First-principles data

compound	symmetry	method	remark	result
ZrGeSi4N8	I-4	GFN1-xTB (tight binding)	doubtful: the cell is unstable against strain in DFT	shear modulus (Hill average) 51.53 GPa; Young's modulus (Hill average) 141.0 GPa; elastic constant C11 231.4 GPa; elastic constant C12 174.1 GPa; elastic constant C13 151.8 GPa; elastic constant C33 199.4 GPa
Na2PdBr6	R-3, rhombohedral	rev-vdW-DF2	-	shear modulus (Hill average) 8.39 GPa; Young's modulus (Hill average) 21.71 GPa; elastic constant C11 33.51 GPa; elastic constant C12 13.43 GPa; elastic constant C13 11.88 GPa